{"formula": "bare Ir(111)", "case": "Se atom (bonded to 2 H, and to Ir of the surface) of intact adsorbed H2Se, coverage 0.98 per nm²", "xc": "r2SCAN ΔSCF on r2SCAN+rVV10 geometries", "remark": "its lab check passed, but had no case like this; its calibration, in a metal, may not carry over; at best metastable, as a reacted form is lower", "Se 3d5/2 BE (vs. E_F, one-point calibration to experiment) [eV]": 56.19}